{"formula": "Na2Sr2Nb6W3Te3O36", "sg": "P-3m1", "xc": "DFT (r2SCAN)", "shear modulus [GPa]": 87, "Young's modulus [GPa]": 196}
{"formula": "Fe2W2O9", "sg": "Cmc2_1", "xc": "r2SCAN+U", "computed band gap [eV]": 2.32}
{"formula": "HfAl", "sg": "P4/mmm", "xc": "DFT (r2SCAN)", "volume [Å³/atom]": 18.6}
{"formula": "SrInO2(NO2)", "sg": "P1", "xc": "DFT (r2SCAN)", "density [g/cm³]": 4.16, "energy above competing phases [meV/atom]": 187, "cohesive energy [eV/atom]": 4.46}
{"formula": "Mn2Au3Si", "sg": "P2_1", "xc": "DFT (r2SCAN)", "energy of formation [eV/atom]": -0.21}
{"formula": "Y3MnO6", "sg": "P2/c", "xc": "r2SCAN+U", "largest atomic moment [μB]": 3.22}
{"formula": "Mn2SnGe", "sg": "P1", "xc": "DFT (r2SCAN)", "volume [Å³/atom]": 17.8}
{"formula": "YCo2Cu3", "sg": "Pmma", "case": "double counting: fixed, bands: r2scan, kelvin: 600", "xc": "r2SCAN+DMFT at 600 K with a fixed double counting, paramagnetic", "paramagnet's gap by DMFT [eV]": 0.0, "paramagnet's largest lasting local moment along one axis by DMFT [μB]": 0.55, "largest instantaneous local moment along one axis by DMFT [μB]": 1.45}
{"formula": "PdTiO2", "sg": "Pmma", "xc": "r2SCAN+U", "volume [Å³/atom]": 12.5}
{"formula": "Ba5Zr2P3", "sg": "P4/mmm", "xc": "DFT (r2SCAN)", "density [g/cm³]": 4.20, "energy above competing phases [meV/atom]": 328, "cohesive energy [eV/atom]": 3.83, "states at Fermi level [per eV per atom]": 0.84}
{"formula": "ZnSi2O5", "sg": "P2_1", "xc": "r2SCAN+rVV10", "volume [Å³/atom]": 12.9}
{"formula": "SrY2ZnO5", "sg": "Pnma", "xc": "DFT (r2SCAN)", "density [g/cm³]": 5.28, "energy above competing phases [meV/atom]": 204, "cohesive energy [eV/atom]": 5.84}